The (10-11) surface of Ba3Pt2TiO9 in P63/mmc (on: cation) was studied in DFT-r2SCAN (remark: with the NH3 split), where its ΔE$_{ads}$(NH$_{3}$) at a metal/metalloid cation site equals -2.12 eV.